First-principles data

| Compound | Case | Theory | Remark | Result |
|---|---|---|---|---|
| Si4O5N2/Si(001) interface with a nearby nitrogen vacancy | 3.7 Å into the a-Si4O5N2 layer from interface 2, bonded to 3 Si, EF at EV(Si), reference: N2 molecules | hybrid DFT (HSE06) | one site in one model; not checked against measurements | formation energy of the defect with charge q = 0 5.03 eV; formation energy of the defect with charge q = -1 5.86 eV |
| CCHC(CC)CHCHCC adsorbed on the Ru (0001) facet | - | rev-vdW-DF2 | this method missed its lab check | formation energy w.r.t. CH4(g) + H2(g) 9.86 eV |